First-principles data

With LAK on r2SCAN geometries, we obtain for a Zn atom (bonded to 3 O; to 4 O without the defect; 2.82 Å from the defect) at an O vacancy with one H 3.7 Å away (charge -1; as H on metal; the missing O was bonded to 4 Zn; the metals nearest to the vacant site are Zn at 1.3 Å, Zn at 1.7 Å, Zn at 1.7 Å, Zn at 2.8 Å and In at 3.3 Å) in amorphous In-Zn oxide (In:Zn = 1:3) (remark: such values missed their lab check; a learned potential made the glass; it may ionize in a larger cell; metals trap two of the electrons, and in HSE06 such forms are almost never as stable as charge +1; includes a lasting rearrangement of the glass) a C_Q(⁶⁷Zn) of 53.8 MHz. Calculations on an O atom (bonded to 1 In and 2 Ga; to 2 In and 2 Ga without the defect; 2.74 Å from the defect) at interstitial H (charge -1; as H on metal; nearest metals In at 1.8 Å, In at 2.0 Å, Ga at 2.4 Å, Ga at 3.3 Å and Ga at 3.6 Å) in amorphous In-Ga oxide (In:Ga = 2:1) with LAK on r2SCAN geometries (remark: such values missed their lab check; a learned potential made the glass; usually not the lowest form at this charge) yield a ¹⁷O quadrupole coupling constant (C_Q) of 4.99 MHz. Calculations on the V_Al–Ar complex in Pt-Al compound PtAl2 [Fm-3m, cubic] with RPBE on rescaled r2SCAN geometries (remark: not checked against measurements; the lowest interstitial has a host atom off its site, which may take a high barrier to reach; in the undisturbed crystal it would dissolve less, bind to vacancies much more strongly and perhaps move faster) yield a common logarithm of the vacancy content per matrix atom that puts half of the Ar in Ar–vacancy complexes at 100 °C of -13.4, a common logarithm of the vacancy content per matrix atom that puts half of the Ar in Ar–vacancy complexes at 400 °C of -7.1 and a common logarithm of the vacancy content per matrix atom that puts half of the Ar in Ar–vacancy complexes at 800 °C of -4.2. Calculations on the band of the antisymmetric deformation of CH3 bonded to Si (mixed with the antisymmetric deformation of CH3 bonded to N; umbrella of CH3 bonded to N; 7 modes per cell) at the reacting site after the step SiMe3(NMe2) → SiMe3* + NMe2* on half a monolayer of O in threefold-hollow sites on Mo(110), 2×1 (1.1 nm² cell) with r2SCAN+rVV10 (remark: not checked against measurements; the product may have lower forms) yield an IR intensity per cell with the field normal to the surface of 6.0 km/mol. Calculations on grain-boundary Cr in fcc Cu, S11 (113)[1-10] symmetric tilt boundary (substituting on the most open Cu site, one solute atom per 0.85 nm²) with r2SCAN (remark: this method missed its lab check) yield a segregation energy from substitutional solution in bulk copper (negative when the solute is bound) of -0.12 eV. With HSE06 (relaxed in HSE06), we obtain for oxygen vacancy in 3:1:2 amorphous In-Sn-Zn oxide (In:Sn:Zn cation ratio) (Fermi level at the conduction band minimum, against ½O2) (remark: a learned potential made the glass; not checked against measurements; some of its traps are shallow in r2SCAN, and may ionise in a larger cell; at some sites another trap is over 1 eV lower) a standard deviation of the defect formation energy across sites (q = 0) of 0.38 eV. Calculations on wurtzite Al0.67Sc0.33N with 2.08% of the anions replaced by P (stress-free, one quasi-random Al32Sc16PN47 cell, lowest unconstrained path found for polarization reversal in 48 formula units) with r2SCAN+rVV10 (remark: not checked against measurements) yield a polarization reversal barrier of 57.8 meV per formula unit. Calculations on a Ga atom (with a share of the trapped electrons; neighbours O at 1.83, 1.86 and 1.91 Å; nearest metal Ga at 2.63 Å; 1.59 Å from the defect) at an O vacancy (charge 0; the missing O was bonded to 3 Ga; nearest metals Ga at 1.4 Å, Ga at 1.6 Å, Ga at 2.0 Å, Zn at 3.4 Å and Ga at 3.5 Å) in amorphous GaZnO_x (Ga/Zn = 2/1) with r2SCAN (remark: a learned potential made the glass) yield a change in atomic-sphere s occupancy Δn_s (same atom, with the defect minus without) of 0.05. Calculations on a W atom (in F5W; bonded to 5 F, and to O of the surface) of the adsorbed product of the step O-H* + WF6 → O-WF5* + HF on (111) facet of In2O3 in the bixbyite structure, hydroxylated to 3.4 bridging OH per nm² (coverage 0.56 per nm²) with r2SCAN on r2SCAN+rVV10 geometries (remark: the product may have lower forms; less sure, as electrons probably drifted into a level that the hole pulls down) yield a q_Bader(W) with the core hole (hole charge included) of 3.07 e and a change in adsorbate Bader electron population from the ground state to the core-hole state (overestimates electron transfer) of 0.80. Calculations on an O atom (bonded to 1 In, 1 Ga and 2 Zn; 2.81 Å from the defect) at an O vacancy holding one H (charge -1; as H on metal; the missing O was bonded to 2 In, 1 Ga and 1 Zn; nearest metals Ga at 1.8 Å, In at 2.1 Å, In at 2.2 Å, Zn at 2.2 Å and In at 3.5 Å) in amorphous InGaZnO_x (In/Ga/Zn molar ratio 5/1/3) with HSE06 on r2SCAN geometries (remark: such values missed their lab check; a learned potential made the glass; it may ionize in a larger cell; metals trap two of the electrons, and in HSE06 such forms are almost never as stable as charge +1) yield a ¹⁷O quadrupole coupling constant (C_Q) of -3.64 MHz. Calculations on a Cl atom (in Cl3Ga; bonded to Ga; one of 2 alike) of reacted GaCl3 (inserted into a surface Ge-Si bond) on dimerized (100) surface of Si0.5Ge0.5 with (2×1) periodicity and one hydrogen atom adsorbed on each dimer atom (coverage 0.82 per nm²) with HSE06 ΔSCF on r2SCAN+rVV10 geometries (remark: its lab check passed, but had no case like this; one random arrangement of the alloy; other products may be lower) yield an E_B(Cl 2p3/2) (adsorbate-free surface E_vac = 0, calibrated to one experimental line) of 203.13 eV. With r2SCAN, we obtain for Y at the Zr position paired with Al at the Zr position (Y_{Zr}–Al_{Zr}) in hafnium zirconium oxide HfZrO4 [Pc, monoclinic] (polar orthorhombic phase, Hf and Zr in alternate (001) planes, charge 0) (remark: such values missed their lab check) an initial-state O 1s core-level binding energy shift relative to the pristine crystal for an atom 4.3 Å from the defect center of -0.56 eV. With r2SCAN, we obtain for B on Al's site next to Hf on Al's site in wurtzite AlN [P63mc] (charge +1) a Q_N (Bader, single atom at r = 1.0 Å from the defect centre) of -2.12 e, a Q_N (Bader, single atom at r = 2.2 Å from the defect centre) of -2.32 e, a Q_N (Bader, single atom at r = 2.3 Å from the defect centre) of -2.32 e, an average Bader charge of 2 N atoms 2.6 Å from the defect center of -2.18 e, a Q_Al (Bader, single atom at r = 2.6 Å from the defect centre) of 2.39 e and a Q_N (Bader, single atom at r = 3.0 Å from the defect centre) of -2.32 e. With r2SCAN, we obtain for N on P's site next to a vacancy of P in zinc-blende InP [F-43m] (in its lowest form at each charge) a (+1/-1) thermodynamic transition level above the valence band edge of 0.71 eV, a rate of change with pressure of E_T − E_V for the (+1/-1) level of -49 meV/GPa and a pressure coefficient of E_C − ε(+1/-1) of 135 meV/GPa. With detailed balance with unit sticking on r2SCAN+rVV10//rev-vdW-DF2, we obtain for adsorbed Al(N(CH3)2)2[MeC(NMe)2] on the aluminum/cobalt-terminated (110) surface of CoAl (Me-amd: N,N'-dimethylacetamidinate) (remark: the same calculation in rev-vdW-DF2 missed its lab check on binding energies; the slab's lower magnetic state isn't used) a log₁₀ of the desorption rate coefficient in s⁻¹ at 300 °C of 0.9. With LDA, we obtain for rutile TiO2 with 1 Ti replaced by W and 2 O by N in a supercell of 16 formula units (lowest arrangement found, stress-free, space group Fmm2, the ideal rutile cell's axes a ≤ b) (remark: the same calculation in r2SCAN+rVV10 missed its lab check; the cell is polar, so this may be a frozen ferroelectric's response; undoped rutile TiO2 comes out much too soft) an a-axis soft-mode frequency of 54 1/cm, a soft TO mode frequency for E ∥ b of 54 1/cm, a soft phonon frequency for polarization along c of 79 1/cm, a fraction of the a-axis ionic permittivity due to the soft mode of 0.35, a Δε_soft/ε_ion along b of 0.35 and a fractional soft-mode contribution to ε_ion along c of 0.40.